DFT results

rev-vdW-DF2 run on AlH2(iPr-amd) adsorbed on Al/Cu-terminated θ-CuAl2(101), iPr-amd: N,N'-diisopropylacetamidinate finished: vibrational zero-point energy change accompanying adsorption = -0.01 eV, Bader net charge Q_ads = -0.18 e, work function change upon adsorption at one adsorbate per 1.88 nm² = -0.93 eV, highest harmonic vibrational frequency of the adsorbate = 3059 cm⁻¹